DFT results

r2SCAN run on AlAs (P42/mnm) finished: density = 3.533 g/cm^3, mean distance to the closest neighbouring atom = 2.441 angstrom, a = 6.891 angstrom, lattice parameter c = 4.034 angstrom, average of the 4 shortest interatomic distances from the As site = 2.458 angstrom [measured: AlAs (F-43m): density 3.73 g/cm³ (300 K)]
optB88-vdW run on Al₂AuNb (P4/mmm) finished: elastic stiffness c13 = 100.8 GPa, elastic stiffness c33 = 203.2 GPa, elastic stiffness c44 = 62.39 GPa, Voigt-Reuss-Hill Poisson ratio ν_VRH = 0.310, polycrystalline P-wave velocity = 5.061 km s⁻¹, transverse wave speed c_T in a polycrystalline solid = 2.655 km s⁻¹
SOGGA run on GaIrS (Pmn2₁) finished: formation energy per atom = -0.47 eV/atom
r2SCAN+D3(BJ) run on SeTi (Pm3̄m) finished: electronic density of states near the Fermi level (within about 0.4 eV) = 0.527 states/eV per atom
r2SCAN run on SrNbNO2 (I4cm), +1% uniaxial strain along [110], other dimensions held (remark: without LO-TO splitting) finished: top zone-centre optical mode = 927 cm-1
LDA run on AuC₂SnZr₄ (P6̄m2) finished: electronic density of states near the Fermi level (within about 0.2 eV) = 0.616 states/eV per atom
PBE0 run on As₂CaO₈Pt (C2/m), -1% biaxial strain in the (001) plane finished: calculated band gap E_g = 4.15 eV
MS2 run on Hf₃Se₅Te₃Zr (P3m1) (remark: doubtful: it includes the strain energy of another functional's geometry) finished: formation energy per atom = -1.18 eV/atom
r2SCAN+SOC run on Ru3Al5 (Amm2), on the lattice of Ag3Al5 finished: calculated band gap E_g = 0.00 eV
r2SCAN run on A15 Cr₃Ir (remark: without LO-TO splitting) finished: top zone-centre optical mode = 263 cm-1
PET-OMat-S (machine-learned potential) run on BrNTh (P4/nmm), -1.5% biaxial strain in the (001) plane finished: atomic volume = 24.2 Å³ per atom
r2SCAN run on AgCl₆Ta (R3̄), at 0.5 GPa (remark: without LO-TO splitting) finished: top zone-centre optical mode = 380 cm-1
PBEsol run on CaCdTe₂ (P4/mmm) finished: Debye temperature derived from elastic moduli = 204.3 K
PET-OMat-S (machine-learned potential) run on Co₂FeSi (Fm3̄m), +0.75% biaxial strain in the (001) plane finished: atomic volume = 11.1 Å³ per atom
r2SCAN+D3(BJ)+SOC run on CMoN₂Nb₂ (I4/mmm) finished: calculated band gap E_g = 0.00 eV
HSEsol run on As₃Ga₃InN (Pm), +1% biaxial strain in the (010) plane finished: atomic volume = 20.4 Å³ per atom
r2SCAN run on Ag₂Cl₃Rb (Immm) finished: a = 4.205 angstrom, cell parameter along the b axis = 5.532 angstrom, lattice parameter c = 13.79 angstrom, density = 4.220 g/cm^3, mean distance to the closest neighbouring atom = 2.749 angstrom
HSE06 run on PdRhTi₄ (P4/mmm), -3% biaxial strain in the (001) plane, other dimensions held finished: lowest optical phonon frequency at Γ (imaginary shown as negative) = 107.5 cm-1
MS1 run on Ga₂O₁₁Si₃Sn (P1) (remark: doubtful) finished: hole eff. mass (directional harmonic avg.) = 6.114 m0
HSE06 run on RhPt2Sn (P4/mmm) finished: electronic density of states near the Fermi level (within about 0.2 eV) = 0.497 states/eV per atom, Fermi velocity averaged over the Fermi surface = 3.545 10⁵ m/s
r2SCAN+D3(BJ) run on Mo₃S₆Te₂Ti (P3m1), -1.5% biaxial strain in the (0001) plane finished: electronic density of states near the Fermi level (within about 0.4 eV) = 0.162 states/eV per atom, energy relative to the unstrained structure = 6.605 meV per atom, direction-averaged in-plane stress σ_ip (positive for tension) = -3.662 GPa
r2SCAN run on Al2BPAs2 (P3m1) finished: lowest optical phonon frequency at Γ (imaginary shown as negative) = 70.47 cm-1, average κ_L at 300 K = 12.03 W/m-K, in-plane (⊥ c) lattice thermal conductivity at 300 K = 10.64 W/m-K, lattice thermal conductivity κ_L along c at 300 K = 14.80 W/m-K, average κ_L at 300 K (isotopically pure) = 12.04 W/m-K
r2SCAN run on KLiPdF6 (P312), on the lattice of RbLiPdF6 (remark: without LO-TO splitting) finished: top zone-centre optical mode = 602 cm-1
AK13 run on BiGa₂In₂P₃ (Cmm2) finished: effective mass of electrons = 0.07 m0